Computed values

* NiPbF6 [R-3]: r2SCAN+U mean Bader basin volume (Pb) 12.9 Å³, mean Bader basin volume (Ni) 8.6 Å³, mean Bader basin volume (F) 14.3 Å³
* Ti4VN5 [C2/m]: DFT-r2SCAN formation energy -1.81 eV/atom
* YSc3Rh2 [Pmc21]: DFT-r2SCAN unscreened plasma energy of free electrons 1.99 eV, least unscreened plasma energy over polarisations 1.76 eV, lowest plasmon 12.09 eV, sunlight absorbed by an opaque piece 47 %, daylight through a 10 nm film 29 %, width of hyperbolic range 0.00 eV
* HgKOCl [Pmma]: r2SCAN+rVV10 volume 26.4 Å³/atom
* Ni9Pt2Cu [P4/mmm]: DFT-r2SCAN nearest neighbours (Ni–Cu) 2.47 Å, nearest neighbours (Ni–Ni) 2.47 Å, nearest neighbours (Ni–Pt) 2.55 Å
* CaBi2O6Te [R3]: DFT-r2SCAN volume 15.8 Å³/atom
* ScYTeSe [R3m]: DFT-r2SCAN mean Bader basin volume (Y) 16.1 Å³, mean Bader basin volume (Sc) 13.5 Å³, mean Bader basin volume (Te) 38.0 Å³, mean Bader basin volume (Se) 31.2 Å³
* Al3IrSc6 [P2_1/m]: DFT-r2SCAN bulk modulus 83 GPa
* PdCs2H2 [Pnnm]: r2SCAN+rVV10 nearest neighbours (Pd–H) 1.68 Å, nearest neighbours (Cs–H) 3.03 Å
* V3MnO8 [C2]: r2SCAN+U shifted to the HSE06 gap refractive index at long wavelengths 1.84, electronic permittivity 3.39, refractive index at 589 nm 2.02, birefringence at long wavelengths 0.025, birefringence at 589 nm 0.039, onset of direct absorption at 1 per μm 2.32 eV
* LiAgUTe3 [Cmcm]: r2SCAN+rVV10 band centre from the valence band top (filled shells, Te 5s) -10.64 eV, electrons per atom (filled shells, Te 5p) 4.5, band centre from the valence band top (filled shells, Te 5p) -2.07 eV
* PuCdBa2O6 [P2_1/c]: r2SCAN+U electrons per atom (filled shells, Ba 5p) 5.9, band centre from the valence band top (filled shells, Ba 5p) -11.40 eV, electrons per atom (filled shells, Cd 4d) 9.9, band centre from the valence band top (filled shells, Cd 4d) -7.04 eV, electrons per atom (filled shells, Pu 6d) 1.7, band centre from the valence band top (filled shells, Pu 6d) -3.53 eV
* potassium trihydrogen selenite [Pbcn]: r2SCAN+rVV10 formation energy -1.13 eV/atom [experiment: formation enthalpy -1.1479 eV/atom (polycrystal, 298.15 K, solution calorimetry)]
* L12 Ag3Au [Pm-3m]: DFT-r2SCAN bulk modulus 115 GPa
* CuVS2 [R3m]: DFT-r2SCAN bulk over shear modulus 1.61, longitudinal sound speed 5.93 km/s, transverse sound speed 3.45 km/s, mean sound speed 3.83 km/s, Debye temperature 459 K, minimum lattice thermal conductivity 1.2 W/(m K)
* Ca6Pd2Si [P-62m]: DFT-r2SCAN width of hyperbolic range 0.00 eV, mean interband ε2 from 800 to 2500 nm 20
* MnCs2H6 [P6_3mc]: DFT-r2SCAN magnetic moment 0.33 μB/atom
* PtBrCl3 [Cc]: r2SCAN with spin–orbit coupling r2SCAN gap with the coupling 1.22 eV
* La5Sb4S [Immm]: r2SCAN+rVV10 permittivity at 633 nm (ε1) 8.5, permittivity at 633 nm (ε2) 8.5
* TlRuO4Cl [C2/m]: r2SCAN+rVV10 electrons per atom (filled shells, Tl 6s) 1.2, band centre from the valence band top (filled shells, Tl 6s) -4.32 eV, electrons per atom (filled shells, Tl 6p) 0.7, band centre from the valence band top (filled shells, Tl 6p) -3.98 eV, electrons per atom (filled shells, Ru 4d) 5.3, band centre from the valence band top (filled shells, Ru 4d) -5.88 eV
* Sc4AsP2S [P2/m]: DFT-r2SCAN reflectance (450 nm) 38 %, reflectance (550 nm) 36 %, reflectance (633 nm) 33 %, reflectance (650 nm) 33 %
* NbW8 [I4/mmm]: DFT-r2SCAN reflectance (450 nm) 52 %, reflectance (550 nm) 56 %, reflectance (633 nm) 58 %, reflectance (650 nm) 58 %
* Rb7O2BrCl2 [Imm2]: r2SCAN+rVV10 energy above hull 78 meV/atom, cohesive energy 2.89 eV/atom, density 3.20 g/cm³
* CoW [P6_3/mmc]: DFT-r2SCAN states at Fermi level with spin-orbit coupling 0.55 per eV per atom, cohesive energy with spin-orbit coupling 5.97 eV/atom